First-principles data

HSE06 run on wurtzite GaN (P63mc), Rh interstitial defect, ground-state configuration in each charge state (remark: not checked against measurements) finished: change in formation energy at a hydrostatic volume change of -1.5% (charge -1, Fermi level at the valence band top) = 410 meV, change in formation energy at a hydrostatic volume change of +1.5% (charge -1, Fermi level at the valence band top) = -397 meV, change in formation energy at -2% biaxial strain in the (001) plane (charge -1, Fermi level at the valence band top) = 858 meV, change in formation energy at +2% biaxial strain in the (001) plane (charge -1, Fermi level at the valence band top) = -969 meV, change in formation energy at -1% strain under uniaxial stress along [100] in the most favourable orientation (charge -1, Fermi level at the valence band top) = 41 meV, change in formation energy at +1% strain under uniaxial stress along [100] in the most favourable orientation (charge -1, Fermi level at the valence band top) = -222 meV
HSE06 run on Ti-doped polar orthorhombic HfO2 (Pca2₁) with Ti on 12.5% of cation sites, no applied stress, random alloy modelled by one Hf28Ti4O64 SQS, single-domain, axis convention: 1 the longest axis, 3 parallel to P on the fluorite-referenced branch (remark: not checked against measurements) finished: elastic constant C11 = 196 GPa, elastic constant C22 = 381 GPa, elastic constant C33 = 375 GPa, elastic constant C23 = 101 GPa, elastic constant C13 = 24 GPa, elastic constant C12 = 63 GPa
ωB97M-V//ωB97X-D3(BJ) run on gas-phase dissociative electron attachment e⁻ + GaCl2(StBu) → GaCl2 + StBu⁻ (remark: not checked against measurements) finished: thermochemical threshold energy at 0 K = 1.29 eV
r2SCAN + SOC + Boltzmann transport with a constant mean free path run on YRh3B2 (P6/mmm), r2SCAN structure (remark: not checked against measurements) finished: transverse orbital magnetoresistance Δρ/ρ (averaged over three axes, with field times mean free path at 100 T nm) = 1.2 %, transverse orbital magnetoresistance Δρ/ρ (averaged over three axes, with field times mean free path at 1000 T nm) = 45 %, longitudinal orbital magnetoresistance Δρ/ρ (averaged over three axes, with field times mean free path at 100 T nm) = 0.53 %, longitudinal orbital magnetoresistance Δρ/ρ (averaged over three axes, with field times mean free path at 1000 T nm) = 14 %
LAK on r2SCAN geometries run on amorphous indium gallium zinc oxide with an atomic ratio of In:Ga:Zn = 2:1:1, O atom (bonded to 2 In and 1 Ga; 3.12 Å from the defect) at interstitial H (charge -1; as a hydroxyl; nearest metals Zn at 2.5 Å, Ga at 2.8 Å, In at 2.8 Å, In at 3.0 Å and In at 3.0 Å) (remark: such values missed their lab check; a learned potential made the glass; it may ionize in a larger cell; metals trap two of the electrons, and in HSE06 such forms are almost never as stable as charge +1) finished: quadrupole coupling C_Q of ¹⁷O = 4.73 MHz
r2SCAN run on InGaZnO4 (P2/m), Al on Ga's site next to Si on Ga's site, Ga and Zn ordered in rows, charge +1, C1 but nearly Cs symmetry, local vibrational mode: the 3rd highest of 6 (remark: its lab check passed, but had no case like this) finished: isotope shift of the harmonic wavenumber (³⁰Si in place of ²⁸Si at the defect's Si) = -3.9 cm-1
rev-vdW-DF2 run on dissociation of adsorbed cyclo[CH(O)CHCHCHCH] into adsorbed Cp and O on Ni(111) (remark: not checked against measurements) finished: reaction energy (each species adsorbed separately) = -1.08 eV
CCSD(T)//ωB97X-D3(BJ) run on the gas-phase dissociative ionization e⁻ + OsBr → Os⁺ + Br + 2 e⁻ (remark: not checked against measurements; includes a large, rough spin-orbit shift) finished: thermochemical threshold energy at 0 K = 11.17 eV
LAK on r2SCAN geometries run on amorphous indium gallium zinc oxide with an atomic ratio of In:Ga:Zn = 5:1:6, O atom (bonded to 3 In and 1 Zn; 2.68 Å from the defect) at interstitial H (charge -1; as H on metal; nearest metals In at 1.8 Å, Zn at 2.2 Å, Zn at 2.5 Å, Zn at 3.2 Å and In at 3.3 Å) (remark: such values missed their lab check; a learned potential made the glass; usually not the lowest form at this charge) finished: quadrupole coupling C_Q of ¹⁷O = 2.09 MHz
HISS + transition-state theory with r2SCAN prefactors run on an O vacancy in amorphous Ga-Zn oxide (Ga:Zn = 1:5), 150-atom sample no. 1 (remark: a learned potential made the glass; not checked against measurements) finished: log10 of the defect's diffusivity in cm²/s (charge +2, at 100 °C) = -21.8, log10 of the defect's diffusivity in cm²/s (charge +2, at 200 °C) = -17.5, log10 of the defect's diffusivity in cm²/s (charge +2, at 300 °C) = -14.8, log10 of the defect's diffusivity in cm²/s (charge +2, at 400 °C) = -12.8
r2SCAN+rVV10 run on Ta adatom on freestanding 1H-MoS2 (monolayer) with one Mo atom substituted by Nb (remark: this method missed its lab check; a lower state that displaces an atom of the sheet isn't counted) finished: binding energy (at its deepest site, against the free atom, positive if bound) = 4.83 eV, energy relative to bulk Ta (at its deepest site) = 3.48 eV, energy relative to an adatom on the pristine sheet (at its deepest site) = -1.71 eV
PBEsol + Landauer transport run on Si at the Σ7 (21-30)[0001] symmetric tilt grain boundary in hcp Ru, substituting for Ru, 3.28 solute atoms per nm² (remark: the same calculation in r2SCAN missed its lab check on pure metals' clean boundaries; the solute changed the boundary's structure; may not be converged) finished: specific resistance added to the clean boundary's = 0.211 fΩ m², specific resistance = 0.790 fΩ m², mean electron reflection probability = 53.5 %, Landauer conductance per area = 0.6775 ×10¹⁵ S/m²